Computed values

## HfTi4N5 (Immm), (001) slab, film 7.6 angstroms in thickness
GGA-PBE results
remark: doubtful: it includes the strain energy of another functional's geometry
surface energy: 2.67 J m⁻²

## Mg2SnSiN4 (I-4), (100) slab, film 4.7 angstroms in thickness
WC results
remark: doubtful: it includes the strain energy of another functional's geometry
surface energy: 1.63 J m⁻²

## Cu2NI (C2), (100) slab, film 7.0 angstroms in thickness
PBE+D4 results
surface energy: 0.54 J m⁻²

## Au (Fm-3m), (311) surface, 12.5 Å film
GGA-PBEsol results
remark: doubtful: it includes the strain energy of another functional's geometry
surface energy: 1.20 J m⁻²
experimental value: Au (Fm-3m): mean surface energy 1.4 J/m² (solid-vapor)

## MgPt2Al (P21), (001) slab, film 14.9 angstroms in thickness
r²SCAN results
surface energy: 1.25 J m⁻²

## low quartz (SiO2), (0001) slab, film 7.3 angstroms in thickness
GGA-PBEsol results
surface energy: 2.37 J m⁻²
experimental value: SiO2 (quartz, P3121): mean surface energy 0.78 J/m² (powder)

## In3PAsSb (Imm2), (010) slab, film 8.7 angstroms in thickness
GGA-PBE results
remark: doubtful: it includes the strain energy of another functional's geometry
surface energy: 0.40 J m⁻²

## FeNi4 (C2/m), (100) slab, film 7.2 angstroms in thickness
optB88-vdW results
remark: doubtful: it includes the strain energy of another functional's geometry
surface energy: 2.72 J m⁻²

## Ta2Ga3 (P4/m), (100) surface, 16.0 Å film
PET-MAD-S 1.6 (machine-learned potential) results
surface energy: 1.69 J m⁻²

## C14 CaMg2, (10-10) slab, film 16.1 angstroms in thickness
GGA-PBEsol results
surface energy: 0.70 J m⁻²

## wurtzite AlSb (P63mc), (11-20) slab, film 13.0 angstroms in thickness
PET-OMat-S (machine-learned potential) results
surface energy: 0.48 J m⁻²

## ZrTiVN3 (P3m1), (11-20) slab, film 6.1 angstroms in thickness
GGA-PBE results
remark: doubtful: it includes the strain energy of another functional's geometry
surface energy: 2.34 J m⁻²